Crystal  Space group  Functional  Bulk modulus B_0 [GPa]
RhPt4  I4/m  MACE-MPA-0 (machine-learned potential)  247
Ga2Si2O7  P2_1/c  SevenNet-l3i5 (machine-learned potential)  112